## reaction CH2C* → CH2* + C* on N-terminated ε-TaN(10-11)
rev-vdW-DF2 results
C-C distance in the transition state (breaking bond): 2.63 Å
magnitude of the transition state's imaginary frequency (rigid slab): 259 cm-1
net Bader charge on the adsorbate in the transition state: -1.71 e
zero-point correction to the forward barrier: -0.10 eV

## elementary step CHCC* + * → CHC* + C* on Mo(111)
rev-vdW-DF2 results
C-C distance in the transition state (breaking bond): 2.00 Å
magnitude of the transition state's imaginary frequency (rigid slab): 311 cm-1
net Bader charge on the adsorbate in the transition state: -1.98 e
zero-point correction to the forward barrier: -0.04 eV

## reaction cyclo[C(C(C)(CH3))CCC(C)CHCH]* → CH3C(C)C(CC)CHCHCC* on Ru(0001)
rev-vdW-DF2 results
C-C distance in the transition state (breaking bond): 1.98 Å
magnitude of the transition state's imaginary frequency (rigid slab): 334 cm-1
net Bader charge on the adsorbate in the transition state: -1.65 e
zero-point correction to the forward barrier: -0.11 eV

## CCCC(a) → 2 C2(a) over Ir(211)
rev-vdW-DF2 results
C-C distance in the transition state (breaking bond): 2.03 Å
magnitude of the transition state's imaginary frequency (rigid slab): 578 cm-1
net Bader charge on the adsorbate in the transition state: -1.18 e
zero-point correction to the forward barrier: -0.06 eV

## the reaction C2H5* → CH3* + CH2* on Al-terminated γ-TiAl(110)
rev-vdW-DF2 results
C-C distance in the transition state (breaking bond): 2.05 Å
magnitude of the transition state's imaginary frequency (rigid slab): 587 cm-1
net Bader charge on the adsorbate in the transition state: -1.16 e
zero-point correction to the forward barrier: -0.11 eV

## the reaction CF3C(O)2CHC(CF3)O* → CHC(CF3)O* + CF3C(O)O* on Rh(111)
rev-vdW-DF2 results
C-C distance in the transition state (breaking bond): 1.98 Å
magnitude of the transition state's imaginary frequency (rigid slab): 411 cm-1
net Bader charge on the adsorbate in the transition state: -1.18 e
zero-point correction to the forward barrier: -0.04 eV

## scission of surface-bound CHCO into surface-bound CH and CO on Pt(111)
rev-vdW-DF2 results
C-C distance in the transition state (breaking bond): 1.87 Å
magnitude of the transition state's imaginary frequency (rigid slab): 525 cm-1
net Bader charge on the adsorbate in the transition state: -0.17 e
zero-point correction to the forward barrier: -0.07 eV

## CCHCHCHCHC* → CHCHCHC* + CHC* on Si-terminated C54-TiSi₂(111)
rev-vdW-DF2 results
remark: the barrier may be far too high, as the path may not begin at the reactant's lowest pose
C-C distance in the transition state (breaking bond): 1.85 Å
magnitude of the transition state's imaginary frequency (rigid slab): 297 cm-1
net Bader charge on the adsorbate in the transition state: -4.19 e
zero-point correction to the forward barrier: -0.11 eV